Computed values

Q: What does r²SCAN give for a Ga atom (bonded to 4 O; 3.56 Å from the defect) at an O vacancy holding one H (charge -1; as H on metal; the missing O was bonded to 2 In, 1 Ga and 1 Zn; nearest metals In at 1.9 Å, Ga at 1.9 Å, Zn at 2.0 Å, In at 2.7 Å and Ga at 3.6 Å) in amorphous InGaZnO4 generated with a cooling rate of 270 K/ps (remark: not checked against measurements; a learned potential made the glass; it may ionize in a larger cell; metals trap two of the electrons, and in HSE06 such forms are almost never as stable as charge +1; without the cell's charged background, about 0.2 eV higher per unit of positive charge; with the core hole its sign may differ)?
A: The initial-state Ga 1s core-level shift (CLS) from the mean Ga binding energy in the defect-free film is -0.05 eV and the ΔEB(Ga 1s, initial state) with respect to the same site in the defect-free cell is -0.14 eV.